Compound  Space group  Case  Theory  one-shot GW band gap [eV]
PbZr3Si4O16  Cm, monoclinic  -  G0W0@r2SCAN  4.15
ordered Ge0.1Si0.9C  Cm, monoclinic  -  G0W0@r2SCAN  3.44
Sn2GeS6  P-31m  against: ZnO  G0W0@r2SCAN  2.34